Computed values

Q: What does PBEsol on HSE06 geometries give for a gold interstitial defect in 4H-SiC [P6₃mc] (4H polytype, charge 0, spin 1/2, about C1 symmetry, nucleus: Au with 3 C at 1.98 to 2.41 Å and 4 Si at 2.15 to 2.58 Å, part of the defect, 2.15 Å from the atom with the most spin) (remark: this charge is never the stable one)?
A: The Voronoi spin population of the atom is 0.007 electrons.

Q: What does r²SCAN on HSE06 geometries give for a vanadium-for-hafnium substitution in monoclinic HfO₂ [P2₁/c] (charge -2, spin 3/2, about C1 symmetry, nucleus: V with 6 O at 2.04 to 2.29 Å, part of the defect and with the most spin)?
A: The Voronoi spin population of the atom is 2.635 electrons.